Calculated properties

At the DFT-HSE06 level, an isolated sheet of Pt2 S1 Se5 V1 (remark: doubtful) shows an electron affinity of 4.76 eV.
According to TASK, rhombohedral Lu1 Na1 Se2 (11-20) (space group R-3m, #166) (thickness t = 10.0 Å) has an electron affinity of 1.95 eV.
According to DFT-HSE06, the (11-20) surface of FrYO2 (space group P63/mmc) (5.3 Å film) has an electron affinity of 1.06 eV.
According to MS1, trigonal Br6 Li1 Rb2 Rh1 (11-20) (space group P-3m1, #164) (thickness t = 14.5 Å) has an electron affinity of 3.98 eV.
According to HISS, trigonal Al1 Ba1 H1 Sn1 (11-20) (space group P3m1, #156) (thickness t = 6.9 Å) has an electron affinity of 3.68 eV.
At the DFT-PBEsol level, monoclinic Al1 Nb1 O7 Sc2 (010) (space group Cm, #8) (thickness t = 8.9 Å) shows an electron affinity of 2.74 eV.
According to DFT-PBEsol, the (010) surface of CsCl2 (space group C2/m) (7.1 Å film) has an electron affinity of 3.85 eV.
According to WC, rhombohedral Hg1 Mg1 Te2 (11-20) (space group R3m, #160) (thickness t = 6.9 Å) has an electron affinity of 3.73 eV.
According to SCAN+rVV10, tetragonal Al2 S1 Si1 (110) (space group I-42d, #122) (thickness t = 11.7 Å) has an electron affinity of 4.43 eV.
According to HISS, Zn substituting for Cd in a sheet of CdI2 (1 in 16) has an electron affinity of 3.51 eV.
At the DFT-PBEsol level, monoclinic O3 S1 Sr1 (010) (space group P2_1/m, #11) (thickness t = 10.5 Å) shows an electron affinity of 2.00 eV.
At the r²SCAN+D3(BJ) level, the (001) surface of LiTiSi2O6 (space group C2/c) (7.4 Å film) shows an electron affinity of 4.53 eV.
According to sX-LDA, monoclinic Au1 Rb1 S2 Se1 (100) (space group C2/c, #15) (thickness t = 12.1 Å) has an electron affinity of 3.39 eV.
At the AM05 level, tetragonal As1 In5 P4 (100) (space group I-4, #82) (thickness t = 9.3 Å) shows an electron affinity of 3.27 eV.
At the r²SCAN+SOC level, hexagonal O1 Sr1 (10-11) (space group P6_3/mmc, #194) (thickness t = 14.9 Å) shows an electron affinity of 2.37 eV. In the lab, O1 Sr1 (Fm-3m) shows an electron affinity of 1 eV.
According to DFT-HSE06, the (11-20) surface of SrAuP (space group P-6m2) (4.3 Å film) has an electron affinity of 2.53 eV.